Computed values

According to HSE12, Cu2Al3 (space group P-3m1) has an average DOS within approximately ±0.2 eV of the Fermi level of 0.166 states/eV per atom. At the SOGGA level, HfZr2CoNi2Al3 (space group Amm2) (+1% biaxial strain parallel to (001)) shows an average DOS within approximately ±0.2 eV of the Fermi level of 0.707 states/eV per atom, an elastic strain energy of 2.047 meV/atom and an avg. in-plane stress (+ = tension) of 2.250 GPa.